Computed values

| formula | space group | case | theory | remark | result |
|---|---|---|---|---|---|
| calcite-type InBO3 | - | - | HSE06 | - | static dielectric constant 9.4 |
| Li3TlCl6 | R3 | - | HSE06 | - | calculated minimum vertical gap between the valence and conduction bands 3.58 eV |
| Cu2 Pd3 (105) surface | P4/mmm | - | learned potential, on a structure that it relaxed and DFT didn't | - | CO adsorption energy from a machine learning potential (structure relaxed with that potential, not DFT) -1.682 eV |
| Os1 Si2 | Cmce | - | r2SCAN+rVV10 | - | formation energy E_f of the most favorable swap defect between two different elements 4.32 eV |
| Bi3ScS6 | R-3 | neutral Bi vacancy | r2SCAN+rVV10 | - | total magnetic moment change ΔM upon vacancy formation 0.83 Bohr magnetons |
| triclinic NiV2O6 (010) surface | - | - | r2SCAN+U | - | γ_surf 0.52 J/m² |
| Mn5Al2Si | I4/mmm | (114) surface | RPBE | - | DFT (RPBE) adsorption energy for H* -0.71 eV; DFT (RPBE) adsorption energy for N* -0.72 eV; RPBE adsorption energy difference E_ads(H) − E_ads(N) 0.012 eV |
| Ga2 La1 Mg6 (112) surface | P4/mmm | - | r²SCAN | - | γ_surf 0.83 J/m² |
| Bi3NbO7 | C2221 | interstitial N | the study of a defect (r2SCAN, against HSE06's band edges) | - | mid-gap defect formation energy in the most favourable chemical-potential limit 3.68 eV; interstitial formation energy at mid-gap (elemental reference) 2.65 eV |
| Cd1 Mg4 Tl3 (001) surface | P4/mmm | - | r²SCAN | - | γ_surf 0.59 J/m² |
| In4 Sb3 Se1 (102) surface | I-42m | - | r²SCAN | on (102), nearest to In and Sb | energy barrier for dissociating gaseous H2 on the surface (r²SCAN) 0.818 eV; E_TS for H2 dissociation in r2SCAN 0.82 eV |
| Gd1 Rh4 Sr1 | F-43m | - | r²SCAN | - | spin polarization of the current (negative for minority spin) -12 %; smallest unscreened plasma frequency for any polarisation direction 4.45 eV; largest principal plasma frequency 4.45 eV; ρλ product 12.1 10⁻¹⁶ Ω m²; ρλ figure of merit along the optimum axis 12.1 10⁻¹⁶ Ω m²; ρ_0λ along the worst transport axis 12.1 10⁻¹⁶ Ω m² |
| Cd8 Pt1 Te12 Zn3 | P1 | - | r2SCAN+rVV10 | - | magnetic moment 0.00 μB/atom |
| Ga2 Mn5 Si1 | C2/m | - | r²SCAN | - | largest atomic magnetic moment 3.61 Bohr magnetons; magnetic polarization J 0.78 T; absolute DOS spin polarization at E_F 52 %; energy gain of the FM state over the most stable alternative spin configuration -95 meV per magnetic atom |
| Ba9 Ca17 O27 V1 | P3m1 | - | r2SCAN0 | - | calculated VBM–CBM gap 2.93 eV |
| P4 Pa3 Pd7 (112) surface | C2/m | - | r²SCAN | - | E_vac − E_F 3.92 eV |